Cl on S's site near the interface of amorphous HfO2 on monolayer MoS2 (1.3 Å into the monolayer MoS2 from interface 1) was studied in HISS (remark: one site in one model; a metastable level in HSE06; includes a wider rearrangement of the stack; the same calculation in HSE06 missed its lab check), where its Fermi level at the 0/-1 charge-state crossover, relative to the monolayer MoS<sub>2</sub> VBM equals 2.12 eV.